Computed values

Q: What does PET-OMat-S (machine-learned potential) give for Mo3Ni5 intermetallic [Pmm2]?
A: The lowest q = 0 optical phonon frequency ν_opt (minus sign if imaginary) is 101.8 cm^-1.

Task: estimate the BLYP result for Na2Fe2OSe2 [I4/mmm] (ferromagnetic alignment).
Answer: atomic volume 18.7 Å3/atom

Task: estimate the DFT (PBEsol) result for HgS [P42/mnm].
Answer: total energy with respect to the R3m structure 27.20 meV per atom

Q: What does DFT-LDA give for TiMn2 intermetallic [Fd-3m] (up-up-down-down magnetic structure)?
A: The calculated VBM–CBM gap is 0.00 eV.